{"formula": "amorphous Al2O3 between W(110) electrodes", "case": "O atom (bonded to 1 Al at 1.77 Å and 1 W at 1.89 Å with an angle of 150°; 2.3 Å into the amorphous Al2O3 from the electrode's outer plane) in a stack", "xc": "PBEsol ΔSCF on r2SCAN geometries", "remark": "atoms' shifts narrowly missed their lab check; one small model of the interface; the stack has a lower, rebuilt form; the oxide's binding energies are probably too high", "core-level O 1s binding energy (from the Fermi level, calibrated to one measured line) [eV]": 530.78}
{"formula": "solution-phase reaction Si(OH)(NH2)2(NHSiH3) + H2O2 → SiH3(NH2) + Si(OH)(NH2)2(OOH) (solvent: water)", "case": "undissociated molecules at 1 mol/L in pure water, no explicit solvent", "xc": "ωB97M-V/SMD//B3LYP-D4", "remark": "checked against only a few measurements", "Gibbs energy of reaction at 25 °C [kJ/mol]": -21.6, "electronic energy of reaction [kJ/mol]": -16.7}
{"formula": "a-In-Zn-O (cation ratio In:Zn = 2:1)", "case": "O atom (neighbours In at 2.09 Å (which has 5 O), In at 2.16 Å (4 O), In at 2.19 Å (5 O), In at 2.24 Å (6 O); 3.03 Å from the defect) at an O vacancy (charge +1; the missing O was bonded to 1 In and 2 Zn; nearest metals Zn at 1.8 Å, In at 2.1 Å, Zn at 2.5 Å, In at 3.5 Å and In at 3.5 Å)", "xc": "LAK on r2SCAN geometries", "remark": "not checked against measurements; a learned potential made the glass; this form is never the stable one in HSE06", "isotropic ¹⁷O hyperfine coupling [MHz]": -45.9, "principal ¹⁷O hyperfine value (smallest in size) [MHz]": -30.6, "principal ¹⁷O hyperfine value (middle in size) [MHz]": -30.7, "principal ¹⁷O hyperfine value (largest in size) [MHz]": -76.6}
{"formula": "hydroxylated α-Al2O3(0001) (15.3 bridging OH/nm²)", "case": "band of the Hf-O stretch of O bonded to two Al and Hf (mixed with the skeletal bend at Al bonded to six O; Al-O stretch of O bonded to two Al and Hf; one mode per cell) at the reacting site after the step O-HfCl3* + H2O → O-HfCl2(OH)* + HCl (earlier: HfCl4 binds at O-H and loses Cl as HCl), 1.4 nm² cell", "xc": "r2SCAN+rVV10", "remark": "the product may have lower forms", "mean length of the stretching bonds [Å]": 1.979, "Cartesian force constant between the bond's two atoms (along the bond) [eV/Å²]": 15.0, "share of the named motion in the band [%]": 33}
{"formula": "hydroxylated monoclinic HfO2(-111), with 2.3 terminal OH and 2.3 bridging OH per nm²", "case": "recoil ejection of OH from the surface, kick along the outward normal to the group OH as a whole, which has 1 O-Hf bond to the surface and whose O lies 0.57 Å below the highest atom, 1.31 nm² cell at 0 K, one trajectory after a recoil of 6.542 eV", "xc": "r2SCAN molecular dynamics", "largest displacement in the slab (as the OH comes clear) [Å]": 0.51}
{"formula": "NbAs", "sg": "I41md", "case": "free-standing 1.18 nm thick (001) film, 8 atomic layers, unlike faces with the top one Nb-terminated, with 8.3 H atoms/nm² adsorbed in an ordered layer on the top face, 300 K, current along the more conductive in-plane <100> axis", "xc": "PBEsol on rescaled r2SCAN geometries", "remark": "not checked against measurements; functionals differ widely on its moments", "ballistic conductance per width (Fermi level shifted by -0.2 eV) [G₀/nm]": 7.41, "ballistic conductance per width (Fermi level shifted by -0.1 eV) [G₀/nm]": 8.48, "ballistic conductance per width (Fermi level shifted by +0.1 eV) [G₀/nm]": 5.40, "ballistic conductance per width (Fermi level shifted by +0.2 eV) [G₀/nm]": 3.20}
{"formula": "isolated neutral Ar–As atom pair", "case": "lowest electronic state found, classical scattering by the repulsive part of the potential, by centre-of-mass energy", "xc": "scalar-relativistic LDA", "remark": "not checked against measurements", "momentum-transfer cross section (at 100 eV) [Å²]": 3.80, "momentum-transfer cross section (at 300 eV) [Å²]": 2.20, "momentum-transfer cross section (at 1000 eV) [Å²]": 1.08, "momentum-transfer cross section (at 3000 eV) [Å²]": 0.524}
{"formula": "loss of one F atom from adsorbed Al(C2H5)2F to the surface, forming Al(C2H5)2* and F*, on Al-terminated Al3Ta(110)", "xc": "harmonic transition-state theory on r2SCAN+rVV10//rev-vdW-DF2", "remark": "the same calculation in rev-vdW-DF2 missed its lab check on barriers", "log10 of the forward rate constant in s⁻¹ (200 °C)": 4.8, "log10 of the forward rate constant in s⁻¹ (300 °C)": 6.2, "log10 of the forward rate constant in s⁻¹ (400 °C)": 7.2, "log10 of the backward rate constant in s⁻¹ (300 °C, per site at unit coverages)": 12.2, "log10 of the reaction probability per collision from the gas (300 °C)": 0.0}
{"formula": "the transition state of the gas-phase reaction C6H5NH2 + cyclo[OSiH2OSiH2OSiH2] → C6H5NHSiH2OSiH2OSiH2OH", "case": "singlet path; second reactant: a molecular model of a siloxane ring of three Si; surface modeled: silica", "xc": "ωB97X-D3(BJ)", "magnitude of the imaginary frequency [cm-1]": 246, "total Hirshfeld charge on the first reactant's atoms [e]": 0.33}
{"formula": "H2 on Mo(321)", "xc": "rev-vdW-DF2", "remark": "this method missed its lab check", "adsorption energy (negative if bound) [eV]": -0.44}
{"formula": "polar Pca2₁ phase of HfO2 with 3.12 cat.% Sr and compensating vacancies on 1.56% of O sites", "case": "stress-free, one quasi-random Hf31SrO63 cell, uniform polarization reversal with oxygen crossing the cation planes, through Pbcm", "xc": "r2SCAN+rVV10", "mean travel of the anions relative to the cations [Å]": 0.683, "effective charge of an anion over its travel [e]": -2.04}
{"formula": "[In(C2H7O7P2)(H2O)4]²⁺(aq) ⇌ [In(C2H6O7P2)(H2O)4]⁺(aq) + H⁺(aq)", "case": "ligand, in any protonation state: 1-hydroxyethane-1,1-diphosphonate", "xc": "r2SCAN-D4/SMD//B3LYP-D4 with no outer waters and a literature proton hydration energy", "remark": "the same calculation in ωB97M-V/SMD missed its lab check; the method's mean absolute error on like measurements is 4.0 log units", "pKa at 25 °C": -5.0}
{"formula": "vapor-phase conversion of NbCl5 and Al(C2H5)3 into Nb(C2H5)Cl4 and Al(C2H5)2Cl by exchange of ligands", "xc": "r2SCAN-D4//ωB97X-D3(BJ)", "remark": "not checked against measurements", "reaction enthalpy at 298 K [kJ/mol]": -65.0}
{"formula": "zinc-blende CSi", "case": "vacancy on the Si sublattice, 3C polytype, charge +1, spin 1/2, about C2v symmetry, nucleus: C with 4 Si at 1.89 to 1.90 Å, 5.43 Å from the atom with the most spin, mean of 4 alike", "xc": "PBEsol on HSE06 geometries", "remark": "a lower, rearranged state exists; the state is in doubt; may be spin-contaminated", "isotropic ¹³C hyperfine coupling a [MHz]": -2.50, "axial ¹³C hyperfine coupling b (A∥ = a + 2b) [MHz]": -0.93, "net spin on the atom (in its Voronoi cell) [electrons]": -0.009}
{"formula": "O_i in amorphous InGaZnO4 generated with a cooling rate of 270 K/ps", "case": "at a site where it rests at charge 0 as a peroxide ion, with O bonded to In at 2.18 Å, In at 2.21 Å, and O bonded to In at 2.11 Å", "xc": "HISS", "remark": "a learned potential made the glass; not checked against measurements, and a related check on crystals missed; a single hole may be bound too weakly; one site in one model", "transition level below conduction band (0/-1) [eV]": 0.40, "transition level below conduction band (-1/-2) [eV]": 1.92, "transition level above valence band (0/-1) [eV]": 3.17, "transition level above valence band (-1/-2) [eV]": 1.65}
{"formula": "bare, unpassivated (110) RuAl", "case": "surface Ru atom (bonded to 6 Al and 4 Ru, and to F of the adsorbate; 0.1 Å above the adsorbate-free surface's top heavy atom) beside reacted SiMe3F (split into C2H6FSi (on Ru) and CH3 (on Ru)), coverage 1.00 per nm²", "xc": "RPBE ΔSCF on r2SCAN+rVV10 geometries", "remark": "its lab check passed, but had no case like this; other products may be lower", "core-level Ru 3d5/2 binding-energy shift (relative to the substrate's own line) [eV]": 0.04}